Simulation summary

Task: estimate the transition-state theory on optB88-vdW//r²SCAN+rVV10 (no better than guessing on published processes) result for the initial uptake of Co(CO)3(NO) with no inhibitor on bare Cu(111) versus amorphous SiO2 with 4.1 OH per nm² (precursor at 10 Pa) (remark: r2SCAN+rVV10 missed its lab check on sticking probabilities; first steps on ideal surfaces, not a film's selectivity; one patch of a glass that a learned potential made; the limits are for a further step that takes 1 s or no time; the slab has a lower form; this approach missed its lab check on selectivity).
Answer: lower estimate of log10 of the relative uptake rate, Cu(111) vs. SiO2, at T = 150 °C 7.3, lower estimate of log10 of the relative uptake rate, Cu(111) vs. SiO2, at T = 250 °C 3.3, lower estimate of log10 of the relative uptake rate, Cu(111) vs. SiO2, at T = 350 °C 0.5, orders of magnitude by which uptake on Cu(111) is faster than on SiO2 at 150 °C, upper limit 10.7, orders of magnitude by which uptake on Cu(111) is faster than on SiO2 at 250 °C, upper limit 8.8 and orders of magnitude by which uptake on Cu(111) is faster than on SiO2 at 350 °C, upper limit 7.2